Computed values

DFT-HSE06 run on a Si dangling bond (backed by three O) near the interface of SiO2 on Si(001), 3.1 Å into the amorphous SiO2 from interface 1, total charge 0, reaction: Si-Cl + H2O → Si-OH + HCl (remark: one path at one site in one model; the products have a lower arrangement; not checked against measurements) finished: energy of the final configuration relative to an isolated uncharged passivated centre and one H2O molecule in vacuum = -0.11 eV